First-principles data

Q: What does PET-OMat-S (machine-learned potential) give for intermetallic Nb5Ag (space group P4/mmm)?
A: The bulk modulus is 151 GPa.

Q: What does DFT-PBEsol give for TiW2MoSi8 (titanium tungsten molybdenum silicide) (space group Pmmm)?
A: The bulk modulus is 206 GPa.

Task: estimate the DFT-HSE06 result for CaCoRuGe2 (calcium cobalt ruthenium germanide) (space group I-4m2).
Answer: bulk modulus 108 GPa

Task: estimate the DFT-r2SCAN result for AsCaLaTe (space group R3m).
Answer: bulk modulus 51 GPa

Q: What does EAM (force field) give for Fe2Pd5Pt (space group I4/mmm)?
A: The bulk modulus is 196 GPa.

Task: estimate the PET-OMat-S+D3(BJ) (machine-learned potential) result for La4Te3SeS2 (space group Pm).
Answer: bulk modulus 28 GPa

Task: estimate the DFT-PBEsol result for IORb3 (space group Pm-3m).
Answer: bulk modulus 18 GPa

Task: estimate the PET-OMat-S (machine-learned potential) result for AsBr3Cl3MgRb (space group P1).
Answer: bulk modulus 14 GPa

Q: What does DFT-HSE06 give for Ga4GeSe2Si (space group I-4)?
A: The bulk modulus is 60 GPa.

Task: estimate the PET-MAD-S 1.6 (machine-learned potential) result for intermetallic ScZrCu2Ga2 (space group P-6m2).
Answer: bulk modulus 104 GPa

Task: estimate the DFT-PBEsol result for Fe3Al2Si (iron aluminum silicide) (space group P-3m1).
Answer: bulk modulus 216 GPa

Q: What does DFT-PBEsol give for BCu2GaS4 (space group I-42m)?
A: The bulk modulus is 106 GPa.